Simulation summary

## Ca4GeTeSe4 (I4/m)
r2SCAN meta-GGA results
electron effective mass m*: 0.13 mₑ

## MoCr (Fd-3m), (311) surface, slab thickness = 5.4 Å
r2SCAN meta-GGA results
surface formation energy: 3.4 J/m2

## ruthenium dioxide (RuO2) (Pa-3)
vdW-DF3-opt1 results
N(E) within ~0.4 eV of E_F: 0.546 states/eV per atom

## barium nitride hydride (Ba2NH) (P-3m1), (11-20) surface, slab thickness = 9.6 Å
DFT-LDA results
remark: doubtful: it includes the strain energy of another functional's geometry
surface formation energy: 0.8 J/m2

## Zr2RhAu6 (C2/m), (001) surface, slab thickness = 18.7 Å
OFR2 results
work function Φ: 4.6 eV

## ordered PtSe1.2Te0.8 (P-3m1), In atom occupying a Pt lattice site (In_Pt) (next to 3 Se and 3 Te), 1/20 substitution
HSE06+D3(BJ) results
remark: doubtful: it includes the strain energy of another functional's geometry
substitution energy: 0.1 eV

## Nb4Mn5Al (P4/mmm), (110) surface, slab thickness = 8.6 Å
HSE06 hybrid DFT results
N(E) within ~0.2 eV of E_F: 0.472 states/eV per atom
electron spin polarization in an energy window around E_F: -18.19 %
maximum local spin moment: 3.626 μB

## mercurous sulfate (Hg2SO4) (P2/c)
DFT (PBEsol) results
remark: doubtful: it includes the strain energy of another functional's geometry
E_form: -1.0 eV atom⁻¹
measured: formation enthalpy = -743.09 kJ/mol (298 K)

## aluminum diboride (AlB2) (P6/mmm), Zn atom occupying an Al lattice site (Zn_Al), 1/8 substitution
DFT (PBEsol) results
substitution energy: 0.8 eV

## ScHfZrZn3 (I4/mmm)
r2SCAN meta-GGA results
atomic volume: 18 Å3/atom

## PdAsO4 (I41md), Pb substituting for As, 1 in 6
r2SCAN+SOC results
remark: doubtful: it includes the strain energy of another functional's geometry
substitution energy: 1.0 eV

## Ba3TiFe2O9 (P-3m1)
rSCAN results
theoretical E_gap (HOMO-LUMO): 0.000 eV